Simulation summary

r²SCAN run on AcCuIrO5 [P-1] finished: energy above hull = 17 meV/atom, cohesive energy = 5.36 eV/atom, density = 9.25 g/cm³, formation energy with spin-orbit coupling = -1.773 eV/atom
r²SCAN run on AlPdTi6 [C2/m] finished: elastic constant (C11) = 186 GPa, elastic constant (C12) = 84.7 GPa, elastic constant (C13) = 69.1 GPa, elastic constant (C22) = 176 GPa, elastic constant (C23) = 86.2 GPa, elastic constant (C33) = 191 GPa